First-principles data

formula	symmetry	system	theory	remark	result
SrMg3La2	P4/mmm	(110) surface, 5.6 Å film	r²SCAN	doubtful	average DOS within approximately ±0.2 eV of the Fermi level 0.695 states/eV per atom
CaCu$_2$Si	P6$_3$/mmc, #194	substitutional Pt impurity at the Cu site, 1 in 16	PBEsol	-	average DOS within approximately ±0.4 eV of the Fermi level 0.364 states/eV per atom
CaIr2B2	Fddd	(010) surface, 4.6 Å film	r²SCAN	-	mean nearest-neighbour (NN) spacing 2.143 Å; separation of the film's two opposite outermost atomic planes 3.012 Å; separation of the closest pair of atoms 1.951 Å
Ga$_2$In$_3$P$_2$Sb$_3$	C2, #5	neutral vacancy on the P sublattice, 30-atom cell, from the pure elements	LDA	doubtful: it includes the strain energy of another functional's geometry	ΔE$_f$ 2.66 eV
MoRh2	Cmcm	neutral Rh vacancy (next to 4 Mo and 8 Rh), 36-atom cell	r2SCAN+SOC	-	average DOS within approximately ±0.4 eV of the Fermi level 0.782 states/eV per atom
Au$_2$Cu$_3$InSn$_6$	R-3, #148	(11-20) surface, 7.5 Å film	HSE12s	-	average DOS within approximately ±0.2 eV of the Fermi level 0.356 states/eV per atom
Au2ZnAl2	Pmmn	(010) surface, 10.8 Å film	r²SCAN	doubtful	average DOS within approximately ±0.2 eV of the Fermi level 0.249 states/eV per atom
HfMo$_4$Sc	F-43m, #216	-	HSE06	-	average DOS within approximately ±0.4 eV of the Fermi level 0.683 states/eV per atom